isolated slab with 6 metal-atom layers built from bulk ferroelectric Pca21 HfO2 in the (010) orientation, polar axis c, 2×1 cell, bare, doped with 1 La for Hf and 1 interstitial H per 53 Å² cell, dopants in the middle layers by r2SCAN on r2SCAN+rVV10 geometries (remark: not checked against measurements) => dopant formation energy with H2O and hexagonal La2O3 as sources and monoclinic HfO2 as sink -0.267 eV per La